Simulation summary

At the rev-vdW-DF2 with HSE06 band edges level, Si$_\text{i}$ in ZB indium phosphide (chemical potentials referenced to the elemental phases) (remark: a lower state may be missing; not checked against measurements) shows a ΔH$_{f}$ (E$_{F}$ = E$_{VBM}$ + E$_{g}$/2) of 2.63 eV and a q minimizing the formation energy E$_{f}$(q) at E$_{F}$ = E$_{g}$/2 above the VBM of 2 e.
According to harmonic transition-state theory on RPBE//rev-vdW-DF2, the MoCl$_{2}$* + H* → MoCl* + HCl* step on the (110) surface of Mo (remark: probably too high; only an estimate, as no saddle converged) has a log10 of the forward rate constant in s⁻¹ at 200 °C, per site at unit coverages of -10.7, a log10 of the forward rate constant in s⁻¹ at 300 °C, per site at unit coverages of -6.1, a log10 of the forward rate constant in s⁻¹ at 400 °C, per site at unit coverages of -2.8 and a log10(k$_{rev}$/s⁻¹) at 300 °C, per site at unit coverages of 13.1.
At the r2SCAN level, a Ga atom (neighbours O at 1.81, 1.87 and 1.91 Å; nearest metal Zn at 2.95 Å; 1.91 Å from the defect) with the most spin in its sphere at an O vacancy (charge +1; the missing O was bonded to 1 In, 1 Ga and 1 Zn; nearest metals Ga at 1.9 Å, Zn at 2.4 Å, In at 2.5 Å, Zn at 2.9 Å and In at 3.5 Å) in amorphous multicomponent oxide with In, Ga and Zn cations in a mole ratio of 4:2:3 (remark: not checked against measurements; a learned potential made the glass; it may ionize in a larger cell; this method's Ga and In couplings were 30 to 70% too small in two measured radicals; the isotropic part lacks core polarization; this form is never the stable one in HSE06) shows an isotropic component of the ⁶⁹Ga hyperfine coupling tensor of 2462 MHz, a ⁶⁹Ga principal hyperfine coupling (smallest in magnitude) of 2394 MHz, a principal value of A(⁶⁹Ga) with the second-largest magnitude of 2397 MHz and a largest-magnitude principal value of the ⁶⁹Ga hyperfine tensor of 2596 MHz.
According to r2SCAN+rVV10//rev-vdW-DF2, the surface reaction TaI$_{5}$(ads) + SiI$_{3}$(ads) → TaI$_{4}$(ads) + SiI$_{4}$(ads) on Si-terminated TaSi$_{2}$(10$\bar{1}$2) (remark: the same calculation in rev-vdW-DF2 missed its lab check; close to its periodic image, so may depend on the cell's size; a lower path, on which other bonds change too, may exist; the barrier may be far too high, as the path may not begin at the reactant's lowest pose; further bonds break past the saddle) has an activation energy E$_{a}$ (reference: reactants adsorbed separately) of 0.87 eV.